{"compound": "Ga5AlP3N3", "space_group": "P3m1", "method": "r2SCAN", "density [g/cm³]": 4.527, "mean distance to the nearest neighbour [Å]": 2.086, "lattice constant a [Å]": 3.523, "lattice constant c [Å]": 17.42, "mean distance from the N site to its 4 nearest neighbours [Å]": 2.068}
{"compound": "Cu3RhAl4", "space_group": "Cmmm", "method": "r2SCAN", "density [g/cm³]": 6.420, "mean distance to the nearest neighbour [Å]": 2.556, "lattice constant a [Å]": 5.976, "lattice constant b [Å]": 8.353, "lattice constant c [Å]": 4.160, "mean distance from the Cu site to its 8 nearest neighbours [Å]": 2.562}
{"compound": "NbMo2Al", "space_group": "Ama2", "method": "r2SCAN", "density [g/cm³]": 8.167, "mean distance to the nearest neighbour [Å]": 2.578, "lattice constant a [Å]": 5.034, "lattice constant b [Å]": 7.091, "lattice constant c [Å]": 7.105, "mean distance from the Nb site to its 14 nearest neighbours [Å]": 2.922}
{"compound": "TiAu2Ga", "space_group": "P6_3/mmc", "method": "r2SCAN", "density [g/cm³]": 12.22, "mean distance to the nearest neighbour [Å]": 2.688, "lattice constant a [Å]": 4.362, "lattice constant c [Å]": 8.436, "mean distance from the Au site to its 11 nearest neighbours [Å]": 2.806}
{"compound": "Ca2Zn3CdGa2Al2", "space_group": "C2", "method": "r2SCAN", "density [g/cm³]": 4.890, "mean distance to the nearest neighbour [Å]": 2.674, "lattice constant a [Å]": 5.870, "lattice constant b [Å]": 11.38, "lattice constant c [Å]": 5.922, "β of the conventional cell [°]": 91.00}
{"compound": "Fe3RuAl8", "space_group": "Immm", "method": "r2SCAN", "density [g/cm³]": 5.242, "mean distance to the nearest neighbour [Å]": 2.483, "lattice constant a [Å]": 4.262, "lattice constant b [Å]": 8.452, "lattice constant c [Å]": 8.521, "mean distance from Ru to its 14 nearest neighbours [Å]": 2.721}
{"compound": "BaAu4ZnIn", "space_group": "I-4m2", "method": "PBEsol", "density [g/cm³]": 12.79, "mean distance to the nearest neighbour [Å]": 2.830, "lattice constant a [Å]": 7.174, "lattice constant c [Å]": 5.577, "mean distance from the Ba site to its 20 nearest neighbours [Å]": 3.526}
{"compound": "TaZrC", "space_group": "P31m", "method": "r2SCAN", "density [g/cm³]": 10.30, "mean distance to the nearest neighbour [Å]": 2.226, "lattice constant a [Å]": 5.564, "lattice constant c [Å]": 5.127, "mean distance from the Zr site to its 3 nearest neighbours [Å]": 2.318}
{"compound": "Cu3AsS4", "space_group": "P-43m", "system": "+0.8% biaxial strain in the (001) plane", "method": "r2SCAN", "density [g/cm³]": 4.470, "mean distance to the nearest neighbour [Å]": 2.278, "shortest distance from S to its first shell of neighbours [Å]": 2.274, "longest distance from S to its first shell of neighbours [Å]": 2.303, "strain normal to the (001) plane [%]": -1.005, "experiment": "unstrained Cu3AsS4 (enargite, Pmn21): density = 4.46 g/cm³ (natural mineral, 1.1% Sb, 0.8% Fe)"}
{"compound": "Rb2SrPb2Se4", "space_group": "C2/m", "method": "r2SCAN", "density [g/cm³]": 5.213, "mean distance to the nearest neighbour [Å]": 2.957, "lattice constant a [Å]": 18.63, "lattice constant b [Å]": 4.338, "lattice constant c [Å]": 8.831, "β of the conventional cell [°]": 118.1}
{"compound": "BaCaLaNbO6", "space_group": "Cm", "method": "r2SCAN", "density [g/cm³]": 5.521, "mean distance to the nearest neighbour [Å]": 2.133, "lattice constant a [Å]": 10.19, "lattice constant b [Å]": 6.030, "lattice constant c [Å]": 5.989, "β of the conventional cell [°]": 124.3}
{"compound": "CdHg2Te2Se", "space_group": "Cmc2_1", "method": "r2SCAN", "density [g/cm³]": 7.056, "mean distance to the nearest neighbour [Å]": 2.730, "lattice constant a [Å]": 13.63, "lattice constant b [Å]": 7.857, "lattice constant c [Å]": 7.454, "mean distance from Te to its 4 nearest neighbours [Å]": 2.840}
{"compound": "SrBa2PbTeSe3", "space_group": "Pm", "method": "HSE06", "density [g/cm³]": 5.556, "mean distance to the nearest neighbour [Å]": 3.192, "lattice constant a [Å]": 7.992, "lattice constant b [Å]": 4.617, "lattice constant c [Å]": 8.019, "β of the conventional cell [°]": 109.4}
{"compound": "W2CuPt", "space_group": "P4/mmm", "method": "r2SCAN", "density [g/cm³]": 17.84, "mean distance to the nearest neighbour [Å]": 2.661, "lattice constant a [Å]": 3.763, "lattice constant c [Å]": 4.118, "mean distance from the Cu site to its 12 nearest neighbours [Å]": 2.746}
{"compound": "AgAlCOCl4", "space_group": "P-1", "method": "r2SCAN+D3(BJ)", "density [g/cm³]": 2.632, "mean distance to the nearest neighbour [Å]": 1.879, "lattice constant a [Å]": 6.955, "lattice constant b [Å]": 7.039, "lattice constant c [Å]": 8.500, "mean distance from Ag to its nearest neighbour [Å]": 2.072}
{"compound": "CsNaZnO2", "space_group": "C2/c", "method": "HSE06", "density [g/cm³]": 5.033, "mean distance to the nearest neighbour [Å]": 2.272, "lattice constant a [Å]": 6.569, "lattice constant b [Å]": 10.37, "lattice constant c [Å]": 5.628, "β of the conventional cell [°]": 119.3}
{"compound": "Cd2MgSeTe2", "space_group": "Imm2", "method": "r2SCAN", "density [g/cm³]": 5.001, "mean distance to the nearest neighbour [Å]": 2.725, "lattice constant a [Å]": 4.521, "lattice constant b [Å]": 4.531, "lattice constant c [Å]": 18.91, "mean distance from the Mg site to its 4 nearest neighbours [Å]": 2.699}
{"compound": "ScHf5", "space_group": "P-62m", "method": "r2SCAN", "density [g/cm³]": 11.51, "mean distance to the nearest neighbour [Å]": 3.123, "lattice constant a [Å]": 5.568, "lattice constant c [Å]": 5.036, "mean distance from Hf to its 12 nearest neighbours [Å]": 3.170}
{"compound": "MgTa2O6", "space_group": "Imm2", "method": "r2SCAN", "density [g/cm³]": 7.376, "mean distance to the nearest neighbour [Å]": 1.952, "lattice constant a [Å]": 5.590, "lattice constant b [Å]": 7.486, "lattice constant c [Å]": 5.188, "mean distance from the Mg site to its 5 nearest neighbours [Å]": 2.075}
{"compound": "La3GeTe2", "space_group": "P-3m1", "method": "r2SCAN", "density [g/cm³]": 6.163, "mean distance to the nearest neighbour [Å]": 3.163, "lattice constant a [Å]": 4.530, "lattice constant c [Å]": 11.29, "mean distance from the La site to its 6 nearest neighbours [Å]": 3.225}
{"compound": "NaNbS2", "space_group": "P-6m2", "method": "r2SCAN", "density [g/cm³]": 4.174, "mean distance to the nearest neighbour [Å]": 2.583, "lattice constant a [Å]": 3.405, "lattice constant c [Å]": 7.133, "mean distance from the Na site to its 14 nearest neighbours [Å]": 3.174}
{"compound": "L21 Cu2ZnAl", "method": "r2SCAN", "density [g/cm³]": 7.211, "mean distance to the nearest neighbour [Å]": 2.541, "lattice constant a [Å]": 5.869, "mean distance from the Cu site to its 8 nearest neighbours [Å]": 2.541}
{"compound": "GdOBr", "space_group": "P4/nmm", "method": "PBEsol", "density [g/cm³]": 6.719, "mean distance to the nearest neighbour [Å]": 2.304, "lattice constant a [Å]": 4.395, "lattice constant c [Å]": 6.478, "mean distance from the Br site to its 8 nearest neighbours [Å]": 3.022, "experiment": "a = 3.895, c = 8.116 Å"}
{"compound": "Mg3CdO2S2", "space_group": "C2", "method": "r2SCAN", "density [g/cm³]": 3.386, "mean distance to the nearest neighbour [Å]": 2.134, "lattice constant a [Å]": 11.14, "lattice constant b [Å]": 5.216, "lattice constant c [Å]": 5.313, "β of the conventional cell [°]": 116.6}